Calculated properties

Crystal, Space group, System, Theory, Remark, Result, lab value
WNb2ReS8, Pmm2, -, r2SCAN+D3(BJ), -, volume per atom 18.4 Å³ per atom, -
rhombohedral C5 Hf2 Mo2 W1, R-3m, "biaxial ε_∥ = -1%, (0001) plane", PBEsol, -, lattice strain perpendicular to the (0001) planes 0.870 %, -
orthorhombic Hf1 Si4 Ti3, Pmmm, at p = 7.5 GPa, LDA, -, volume per atom 13.9 Å³ per atom, -
cubic K2AgSbCl6, -, -, RPBE, -, calculated bandgap energy 1.55 eV, -
orthorhombic Fe3 Mn2 Ni7, Fmmm, "biaxial ε_∥ = +1%, (001) plane", PBEsol, -, density of states within about 0.4 eV of the Fermi energy 1.138 states/eV per atom; degree of spin polarisation around E_F -7.16 %; highest spin moment of any atom 2.799 μB; strain energy 2.619 meV per atom; avg. in-plane stress (+ = tension) 3.848 GPa, -
rhombohedral Ge3 N8 Si3, R-3m, "biaxial ε_∥ = +1%, (0001) plane", SevenNet-0 (machine-learned potential), -, volume per atom 9.5 Å³ per atom, -
monoclinic In2 O4 Pb1, Cc, -, PBE, doubtful, average electron effective mass 0.95 m0, -
trigonal Cl6 Co1 Mn1 Tl2, P-3m1, -, PET-OMat-S (machine-learned potential), -, volume per atom 26.6 Å³ per atom, -
rhombohedral C1 N1 Sc1 Ti1, R3m, -, PET-MAD-S 1.6 (machine-learned potential), without LO-TO splitting, highest-frequency Γ mode without LO–TO splitting 704 cm^-1, -
monoclinic Au1 Hg1 P2 Pb1, Cm, -, PBEsol, -, volume per atom 22.0 Å³ per atom, -
hexagonal Cu1 S6 Sn1 Y2, P-6m2, -, PW91, -, density of states within about 0.2 eV of the Fermi energy 0.373 states/eV per atom, -
Tl2NiSnTe4, I-42m, -, revPBE, -, net spin moment 0.10 μ_B/atom, -
In1 Sb1 Se1 Te2, -, free-standing 2D crystal, HSE06, doubtful, CBM depth below vacuum 4.11 eV, -
monoclinic Pt1 Se4 Ti1, P2/m, -, PBE, doubtful, density of states within about 0.2 eV of the Fermi energy 0.277 states/eV per atom, -
rhombohedral Cd1 Hg1 S1 Se1, R3m, "biaxial ε_∥ = -3%, (0001) plane", HSE06, -, calculated minimum direct band gap 0.774 eV, -
1T-platinum ditelluride, -, -, PBE+D3(BJ), -, unit cell dimension a 4.048 angstrom; unit-cell edge length c 5.052 angstrom; crystallographic density D_x 10.43 g cm⁻³; average distance from each atom to its closest neighbor 2.701 angstrom, "a = 4.01, c = 5.2 Å (CdI2 type (C6)), density = 10.16 g/cm³ (moncheite)"
trigonal Cd1 O2 Zn1, P3m1, -, PET-OMAD-S+D3(BJ) (machine-learned potential), -, volume per atom 13.5 Å³ per atom, -
cubic potassium bromide, Fm-3m, cell parameters taken from KCl, SCAN, -, m_h* (harmonic average over directions) 1.121 m0, -
tetragonal tantalum(III) nitride, I41md, "+2% equibiaxial strain in (001), other strain components zero", PBEsol, -, m_h* (harmonic average over directions) 0.185 m0; strain energy 23.62 meV per atom; avg. in-plane stress (+ = tension) 17.08 GPa, -
hexagonal Co1 Mo1 Re6, P-6m2, "biaxial ε_∥ = +1%, (11-20) plane", MACE-MPA-0 (machine-learned potential), -, volume per atom 14.7 Å³ per atom, -
hexagonal Al1 B1 N1 P1, P-6m2, -, HSE06, -, calculated minimum direct band gap 0.803 eV, -
monoclinic Cd1 Hg4 Mg3 O8, Pm, -, MACE-MPA-0 (machine-learned potential), -, frequency of the lowest Γ-point optical mode (negative values denote imaginary frequencies) 20.09 cm^-1, -
tetragonal Al2 Mn1 Ni1, P4/mmm, -, PBE, -, volume per atom 12.6 Å³ per atom, -
MgZnO2, Cm, +1.5% uniaxial strain along [100], PBE, -, volume per atom 12.3 Å³ per atom, -
tetragonal Fe1 Mn1 Ni6, P4/mmm, -, MACE-MPA-0 (machine-learned potential), -, Voigt–Reuss–Hill shear modulus 99.39 GPa; VRH Young's modulus 255.3 GPa; elastic tensor component C11 289.1 GPa; elastic tensor component C12 151.1 GPa; elastic tensor component C13 153.2 GPa; elastic tensor component C33 282.5 GPa, -
orthorhombic As3 In4 P1, Pmm2, -, LDA, -, volume per atom 26.7 Å³ per atom, -
trigonal Pt2 Se6 Sn1, P-3m1, uniaxial strain ε = -0.8% along [1-100], PBE+D3(BJ), -, unit cell dimension a 3.777 angstrom; unit-cell edge length c 15.66 angstrom; crystallographic density D_x 8.391 g cm⁻³; average distance from each atom to its closest neighbor 2.588 angstrom; d_min(Pt–first shell) 2.520 angstrom; longest center-to-vertex distance in the Pt coordination polyhedron 2.535 angstrom, -
cubic Au1 Ir1, Pm-3m, -, rSCAN, -, calculated bandgap energy 0.00 eV, -
trigonal Ge2 Sb1 Sc1 Se5, P3m1, -, r2SCAN, doubtful: it includes the strain energy of another functional's geometry, E_form -0.66 eV atom⁻¹, -
Tl3AsS3, R3m, at 1 GPa, PBEsol, -, m_h* (harmonic average over directions) 0.336 m0, -
cubic Mo1 Na1 Se3, Pm-3m, -, PET-MAD-S 1.6 (machine-learned potential), -, bulk modulus K 68 GPa, -
orthorhombic Ba1 O6 Ru2 Sr1, Amm2, uniaxial strain ε = +2.4% along [100], PBE, -, calculated bandgap energy 0.00 eV, -